Calculated properties

Crystal & Case & Functional & Remark & Result \\
\hline
SiH(NMe2)3 adsorbed on hydroxylated wurtzite ZnO(10-10), with 3.0 terminal OH, 3.0 bridging OH and 3.0 H2O per nm² & molecular adsorption, coverage 0.75 nm⁻² & HSE06-D3//r2SCAN+rVV10 & not checked against measurements & E$_{ads}$ (negative for stable adsorption) -0.81 eV \\
Zr(NEtMe)4 adsorbed on Si(100)-(2×1), with one F on each dimer atom & coverage 0.42 per nm², intact & rev-vdW-DF2//r2SCAN+rVV10 & not checked against measurements; partly dissociated, with a bond stretched by over 18%; at best metastable, as a reacted form is lower in r2SCAN+rVV10 & E$_{ads}$ (negative for stable adsorption) -1.40 eV \\
trimethyl(pyrrolidino)silane adsorbed on bare Ru(0001) & coverage 0.99 per nm², intact & r2SCAN+rVV10 & this method missed its lab check & E$_{ads}$ (negative for stable adsorption) -1.51 eV \\
AlHCl$_2$(ads) on Co(0001) & - & optB88-vdW//rev-vdW-DF2 & the same calculation in rev-vdW-DF2 missed its lab check; a bond is so stretched that an adsorbate may be little more than its pieces; some starts fell apart, so it may be short-lived & adsorption energy (negative values indicate binding) -1.73 eV; E$_f$ [reference phases: Al(s), HCl(g), H$_2$(g)] -3.64 eV \\
pyridine adsorbed on bare InP(110) & molecular adsorption, coverage 0.68 nm⁻² & r2SCAN+rVV10 & this method missed its lab check & E$_{ads}$ (negative for stable adsorption) -1.30 eV \\
HfI$_4$ adsorbed on amorphous SiO$_2$ with 2.1 OSiMe3 and 2.1 OH per nm² & molecular adsorption, coverage 0.69 nm⁻² & RPBE-D3//r2SCAN+rVV10 & not checked against measurements; distant slab atoms move, so it may depend on the cell's size; one small patch, and a learned potential made the glass; the surface is metastable, as it has a lower form & E$_{ads}$ (negative for stable adsorption) -0.90 eV \\
tBuNH2 adsorbed on bare NiSi(010), in the setting Pnma, whose b is the shortest axis & molecular adsorption, coverage 0.89 nm⁻² & rev-vdW-DF2 & not checked against measurements; the thin slab distorts; the surface is metastable, as it has a lower form & E$_{ads}$ (negative for stable adsorption) -1.58 eV \\
SiBr4 adsorbed on β-Si3N4(0001) with 6.0 NH2 and 6.0 NH per nm² & coverage 0.67 per nm², intact & RPBE-D3//r2SCAN+rVV10 & not checked against measurements & E$_{ads}$ (negative for stable adsorption) -0.46 eV \\
Al(CH$_3$)$_3$ adsorbed on the CH$_3$-precovered Al-terminated θ-CuAl$_2$(001) surface (6.8 CH$_3$/nm²) & cell cross-section 1.46 nm^2 & r2SCAN+rVV10//rev-vdW-DF2 & the same calculation in rev-vdW-DF2 missed its lab check on clean surfaces; the surface itself rearranges & adsorption energy (negative values indicate binding) -0.56 eV \\
ZnEt2 adsorbed on amorphous Al2O3 with 7.2 F per nm² & coverage 0.45 per nm², intact & r2SCAN+rVV10 & not checked against measurements; one small patch, and a learned potential made the glass; the surface is metastable, as it has a lower form; at best metastable, as a reacted form is lower in r2SCAN+rVV10; a bond of the surface opens & E$_{ads}$ (negative for stable adsorption) -1.06 eV \\
Al(CH3)3 adsorbed on Al-terminated RuAl(100) precovered with 1.2 (EtCp) per nm² & 1.61 nm² cell & optB88-vdW//rev-vdW-DF2 & the same calculation in rev-vdW-DF2 missed its lab check on clean surfaces; the search may have missed a lower arrangement of the layer & adsorption energy (negative values indicate binding) -1.48 eV \\
AlMe2Cl adsorbed on bare amorphous HfO2 & coverage 0.84 per nm², intact & rev-vdW-DF2//r2SCAN+rVV10 & not checked against measurements; one small patch, and a learned potential made the glass; counts from the monomer, though the vapour can be largely dimers & E$_{ads}$ (negative for stable adsorption) -2.89 eV \\